First-principles data

LDA predicts that Ca2SnTe2Se (space group C2/m) has a computed VBM–CBM gap of 0.93 eV.

r2SCAN predicts that tetragonal Cu2PtIn (space group I4/mmm, #139) (on the lattice of Rh2PtIn) has a computed VBM–CBM gap of 0.00 eV.